Calculated properties

r2SCAN predicts that a Si vacancy near the interface of HfO2/SiO2 on Si(110) (6.5 Å into the Si from interface 4, the lower (110) face of Si against SiO2, at a site bonded to 4 Si) (remark: one site in one model; shallow levels aren't counted; a nearby site is lower; a lower state of another sort isn't counted) has an equilibrium charge state at EF = E_VBM of Si of 0.00 e and a most stable charge state for a Fermi level at the Si conduction-band edge of -2 e.